the gas-phase dissociation YCl3(OMe2) → YCl2(OMe2) + Cl by B2GP-PLYP-D3(BJ)//ωB97X-D3(BJ) (remark: not checked against measurements) → bond dissociation energy D_0 5.66 eV
hydroxylated alpha-Al2O3 (0001) surface with 15.3 bridging OH groups per square nanometre, reaction O-H* + AlEt3 → O-AlEt2* + C2H6 (first ligand exchange), 1.37 nm² cell by HSE06-D3(BJ)//r2SCAN+rVV10 (remark: r2SCAN+rVV10 missed its lab check on barriers; a higher saddle may lie on the way) → activation energy from the adsorbed state 0.71 eV, ΔE‡ measured from the infinitely separated reactants -1.19 eV, reverse barrier from the adsorbed products 1.60 eV
a-Si3N4 with an areal density of 4.3 per nm² for NH2 and 4.3 per nm² for NH, tricarbonyl(trimethylenemethane)ruthenium adsorbed on a full inhibitor layer of CF3COOH (bound by CF3COOH + NH2* → C2O2F3* + NH3; 3.4 per nm²), less one molecule per cell,, 1.16 nm² cell by optB88-vdW//r2SCAN+rVV10 (remark: not checked against measurements; one patch of a glass that a learned potential made; the slab has a lower form) → non-dissociative adsorption energy (negative if bound) -0.92 eV
O interstitial in low-density amorphous InGaZnO4 (5.53 g/cm³), at a site where it rests at charge 0 as a peroxide ion, with O bonded to Ga at 1.86 Å, and O bonded to Zn at 2.12 Å, Zn at 2.14 Å, In at 2.22 Å by hybrid DFT (HSE06) (remark: a learned potential made the glass; not checked against measurements, and a related check on crystals missed; the RPA puts such levels lower in energy; one site in one model) → E_c − ε(2−/0) 0.67 eV
ZrN in Fm-3m, Co_N defect by DFT (r2SCAN) (remark: not checked against measurements) → Co impurity formation energy, referenced to bulk Co and N2 5.33 eV
O vacancy with 2 added F atoms near the amorphous Al2O3/amorphous InGaZnO4 interface, 0.4 Å into the amorphous Al2O3 from interface 2 by hybrid DFT (HSE06) (remark: one site in one model; includes a wider rearrangement of the stack; not checked against measurements) → total detachment energy of 2 F to free atoms at unchanged charge state 0 10.54 eV
[TaCl6]- (solvent: water), octahedral, singlet by ωB97M-V/SMD//B3LYP-D4 with no outer waters → Wiberg index W_Ta–Cl 0.83
isolated In adatom on Cu(111) by RPBE (remark: the same calculation in r2SCAN+rVV10 missed its lab check on metal adatoms) → energy change on adsorbing an isolated atom on the surface (negative if bound) -2.170 eV
clean Ru(0001), reaction Ru(PhEt)(Et-chd) → Ru(PhEt)* + Et-chd* (Ru(PhEt)(Et-chd) = (1-ethyl-1,4-cyclohexadiene)(ethylbenzene)ruthenium) at a full inhibitor layer of aniline (bound by aniline → C6H6N* + ½ H2; 1.9 per nm²), 1.57 nm² cell, gas at 10 Pa by transition-state theory on r2SCAN+rVV10 (remark: not checked against measurements; a spectator ligand has slipped on or left its metal; an unconfirmed saddle; the inhibitors move aside, over an unknown barrier; the product can fall back, so it assumes a further step that takes 1 s; with estimated vibrations) → log10(r_net / s⁻¹) per site at 150 °C, competing reactions neglected -14.4, log10(r_net / s⁻¹) per site at 250 °C, competing reactions neglected -13.3, log10(r_net / s⁻¹) per site at 350 °C, competing reactions neglected -13.5
the transition state of the gas-phase addition WO2Cl2 + CH4 → W(CH3O)(OH)Cl2, singlet path by ωB97X-D3(BJ) → d(H–C) of the breaking bond 1.74 Å, Mayer bond order of the scissile hydrogen–carbon bond 0.25, forming H–O bond length 1.03 Å, BO_Mayer(H–O) of the forming bond 0.78, forming C–O bond length 1.90 Å, BO_Mayer(C–O) of the forming bond 0.49
silanol-terminated SiO2 (α-cristobalite, (101) face) with 4.9 single ≡Si–OH sites per nm², C atom (in C9H24HfN3O3; bonded to 3 H and N; one of 3 alike) of the adsorbed product of the step O-Hf(NEtMe)3* + O3 → O-Hf(NEtMe)2(NMeCHMe-OOOH)* (earlier: Hf(NEtMe)4 binds at O-H and loses NEtMe as HNEtMe), coverage 0.61 per nm² by HSE06 ΔSCF on r2SCAN+rVV10 geometries (remark: not checked against measurements; the product may have lower forms) → C 1s core-electron binding energy (CEBE) relative to that of C with 3 H and one N as bonded neighbors in the free TEMAH molecule 0.05 eV
amorphous 2:1:2 indium-gallium-zinc oxide, O atom (bonded to 1 In and 3 Zn; 2.99 Å from the defect) at an O vacancy (charge +2; the missing O was bonded to 1 Ga and 3 Zn; nearest metals Ga at 2.1 Å, Zn at 2.2 Å, Zn at 2.3 Å, Zn at 2.7 Å and Zn at 3.2 Å) by DFT (r2SCAN) (remark: not checked against measurements; a learned potential made the glass; includes a lasting rearrangement of the glass; without the cell's charged background, about 0.2 eV higher per unit of positive charge; with the core hole its sign may differ) → ΔE_B(O 1s, initial state) with respect to the pristine-film O average 0.25 eV, initial-state chemical shift of the O 1s XPS binding energy from the same atom's defect-free value 0.28 eV
the first transition state in the aqueous cleavage of the Si-O bond of Si(OSiH3)3-OSiH3 (a cluster model of SiO2) by HF2⁻, 3 further explicit waters, etchant at 1 mol/L, associative path; at this point: Si-F forms by B3LYP-D4/C-PCM → d(Si–O) for the bond to the leaving group 1.638 Å, magnitude of the imaginary vibrational frequency 130 cm-1, forming Si–F bond distance 2.233 Å, attack angle relative to the bond to the leaving group 80 deg
the reaction TaNI2* → TaI2* + N* on N-terminated ε-TaN(10-11) by rev-vdW-DF2 → r(Ta···N) of the scissile bond in the transition structure 3.39 Å, magnitude of the imaginary vibrational wavenumber at the saddle point, slab kept rigid 84 cm-1, q_Bader(ads) at the TS -0.98 e, zero-point energy correction to the forward activation energy -0.03 eV
germanium (100) surface in the 2×1 reconstruction with one hydrogen atom at each end of every dimer, etch step (*Ge)GeH3 + H(g) → *Ge• + GeH4(g) (H• breaking the last Ge-Ge back bond; once the site has reacted with 2 H2), 1.28 nm² cell by HSE06-D3(BJ)//r2SCAN+rVV10 (remark: its k-points omit Γ, so the gap may be too wide; may include the relief of strain in an etched pit) → calculated thin-slab E_gap incl. surface states after reaction and desorption of any volatile product 0.80 eV, position of the slab's highest occupied electronic level after the step and loss of any gaseous product (vacuum level set to zero) -4.84 eV, slab LUMO energy vs. vacuum after reaction, with any gas-phase product removed -4.04 eV
a free-standing (010) film of 6 cation layers cut from polar orthorhombic (Pca21) ZrO2, polar axis c, with 3 H2O taken up on each face per 27 Å² cell by r2SCAN+rVV10 (remark: not checked against measurements) → ⟨M–O⟩ bond length of 4-coordinated surface O atoms 2.18 Å, average Bader charge of 4-fold coordinated surface O -1.35 e, average M–OH bond length for surface OH coordinated to 1 cation 2.03 Å, mean net Bader charge of OH attached to 1 cation at the surface -0.66 e, mean surface M–(μ_2-OH) distance 2.17 Å, average Bader charge per surface OH group with 2 cation neighbors -0.69 e
the Σ41 (910)[001] symmetric tilt grain boundary in bcc W by r2SCAN + Landauer transport (remark: this method missed its lab check; may not be converged) → specific resistance (resistance × area) 0.564 fΩ m², average probability of electron reflection 33.3 %, Landauer conductance per unit area 0.5898 ×10¹⁵ S/m²
antipolar orthorhombic Pbca ZrO2 with a silicon cation fraction of 6.25%, clamped to the polar phase's (111) plane at -2% biaxial strain, in its own lowest orientation, one quasi-random Zr30Si2O64 cell by r2SCAN+rVV10 (remark: not checked against measurements) → min(a_pc, b_pc, c_pc) 5.005 Å, median of the three pseudocubic lattice parameters 5.070 Å, longest pseudocubic lattice constant 5.201 Å
Si-I, As_Si-Pt_Si pair, charge 0, spin 1/2, about Cs symmetry, nucleus: Si with 1 Pt at 2.31 Å and 3 Si at 2.33 to 2.39 Å, 2.31 Å from the atom with the most spin by r2SCAN on HSE06 geometries (remark: rough, as it's sensitive to the k-mesh; the isotropic part lacks core polarization) → ²⁹Si Fermi contact term 13.3 MHz, anisotropic ²⁹Si hyperfine constant b (A∥ = a + 2b) 0.18 MHz
amorphous CuAl2, melt-quenched by DFT-PBEsol (remark: a learned potential made the glass) → shortest Cu–Cu nearest-neighbor distance 2.40 Å, d_min(Cu–Al) 2.36 Å, shortest Al–Al nearest-neighbor distance 2.53 Å
4H-SiC, Si_C-F_i pair, 4H polytype, charge -1, on the C site with 4 Si at 1.88 to 1.90 Å, atom: C with 4 Si at 1.84 to 1.93 Å and 1 F at 2.29 Å, 2.3 Å from the defect by HSE06 ΔSCF on r2SCAN geometries (remark: such values missed their lab check) → C 1s XPS chemical shift vs. the equivalent site in the defect-free crystal -0.81 eV, C 1s core-level shift with respect to the site-averaged pristine bulk value -0.78 eV
rutile (TiO2), Al_Ti defect, charge 0, spin 1/2, about C1 symmetry, nucleus: Al with 6 O at 1.87 to 1.95 Å, part of the defect, 1.95 Å from the atom with the most spin by r2SCAN on HSE06 geometries → ²⁷Al quadrupolar coupling constant -2.58 MHz, net unpaired spin inside the atomic Voronoi polyhedron -0.007 electrons
interstitial N atom in a stack of amorphous Al2O3 between two W(110) electrodes, with 6.2 excess O atoms per nm², 1.3 Å from the electrode's outer plane at interface 1, 8.8×10¹³ per cm² by DFT (r2SCAN) (remark: one site in one model; the defect moves or rebonds away from this site; includes a wider rearrangement of the stack; another form of the defect shifts it differently; only its sign was checked against measurements) → change in the barrier to electrons at the gate electrode (positive when the effective work function goes up) 0.15 eV
0.5 ML O(3-fold hollow)/Mo(110)-(2×1), Cl atom (in Cl2Ti; bonded to Ti, and to Mo of the surface) of reacted TiCl4 (split into Cl2Ti (on Mo and O) and 2 × Cl (on Mo)), coverage 0.89 per nm² by r2SCAN on r2SCAN+rVV10 geometries (remark: other products may be lower) → Cl Bader charge (ground state) -0.60 e, Bader charge of Cl with the core hole (hole charge included) -0.04 e, adsorbate's uptake of Bader electrons in response to core ionisation (overstates the charge transfer) 0.60